1. monoclinic HfO2 (P21/c), Be migration by the interstitial mechanism, path: the lowest for long-range travel along one line, charge +2: HSE06 (remark: not checked against measurements) migration barrier E_m 0.60 eV
2. Mo (#229), Vac_Mo migration, self-diffusion: r2SCAN (remark: not checked against measurements) migration barrier in all three dimensions 1.35 eV
3. NbC (Fm-3m), Cu migration by the vacancy mechanism, on C's site, paired with a vacancy of C: optB86b-vdW on r²SCAN geometries (remark: not checked against measurements; activation energies built on it missed their lab check) migration barrier in all three dimensions 2.69 eV, maximum saddle-point energy of the dopant-moving jumps, with the lowest dopant–vacancy pair as zero 2.45 eV
4. monoclinic Ga2O3, Ga-vacancy-assisted migration of Ga-site Zr, path: the lowest for long-range travel along one line, charge -2: r2SCAN (remark: depends on the cell's size; not checked against measurements) migration barrier E_m 2.17 eV
5. CuAl2 (#140), vacancy-mediated In diffusion, Al-site substitutional–vacancy pair, vacancy also on the Al site: optB86b-vdW on r²SCAN geometries (remark: not checked against measurements; activation energies built on it missed their lab check) activation energy for migration within the (110) plane 0.78 eV, upper bound on the 3D migration barrier 1.06 eV, maximum saddle-point energy of the dopant-moving jumps, with the lowest dopant–vacancy pair as zero 0.78 eV
6. NbSi2 (#180), Si vacancy defect (VSi): PBEsol (remark: the same calculation in r2SCAN missed its lab check on diffusion in compounds) migration barrier in the basal plane 0.52 eV, activation energy for diffusion in the basal plane (formation + migration), stoichiometric crystal at 300 °C 3.02 eV, migration barrier along c 0.84 eV, E_a of diffusion along [001], formation energy included, stoichiometric material at 300 °C 3.34 eV
7. MoSi2 (#139), vacancy-mediated Ni diffusion, Mo-site substitutional–vacancy pair, vacancy also on the Mo site: PBEsol on r²SCAN geometries (remark: not checked against measurements; an upper bound; activation energies built on it missed their lab check) activation energy for migration within the (001) plane 6.06 eV, upper bound on the 3D migration barrier 6.29 eV, maximum saddle-point energy of the dopant-moving jumps, with the lowest dopant–vacancy pair as zero 2.86 eV
8. missing aluminum atom at the C15 Al2La(331) surface terminated by lanthanum, non-reconstructed surface, lowest-γ termination: PBEsol (remark: the same calculation in r2SCAN missed its lab check on pure metals' adatoms; this ideal face wouldn't be stable in equilibrium) E_m (∥ [-110]) 1.26 eV, total activation energy of diffusion (E_form + E_mig) in the [-110] direction, stoichiometric crystal at 300 °C 1.72 eV, hopping barrier along [-110] measured from the deepest metastable state on the hop path 0.80 eV